At the rVV10 level, C2H6Se6 (space group P2_1/c) (-0.5% uniaxial strain along [010]) shows a hole effective mass (harmonic mean over directions) of 1.724 m_e, a ΔE vs. the undeformed cell of 0.016 meV/atom and a σ (uniaxial, tension positive) of -0.051 GPa. At the PBEsol+D3(BJ) level, In2GaSe2S (space group P3m1) (remark: doubtful: it includes the strain energy of another functional's geometry) shows a formation energy from the elements of -0.5 eV atom⁻¹. At the rVV10 level, C10H14O4Pt (space group P-1) (at 1.5 GPa) (remark: doubtful) shows a hole effective mass (harmonic mean over directions) of 1.831 m_e. According to GLLB-SC, C4Br4S3 (space group P-1) (at 3 GPa) has a conduction-band effective mass of 1.27 m_e. At the r²SCAN level, Nb2Co3Cu (space group R-3m) shows a formation energy from the elements of 0.1 eV atom⁻¹. According to mBEEF, GeSb2Se2Te2 (space group R-3m) has an average volume per atom of 26 Å3/atom. At the GFN1-xTB (tight binding) level, GeSi4C (space group Imm2) (+2.4% uniaxial strain along [010], other dimensions held) shows a ΔE vs. the undeformed cell of 6.324 meV/atom and a σ (uniaxial, tension positive) of 4.455 GPa. According to rev-vdW-DF2, TiPt2SSe5 (space group P3m1) has a N(E) within ~0.2 eV of EF of 0.229 states/eV per atom.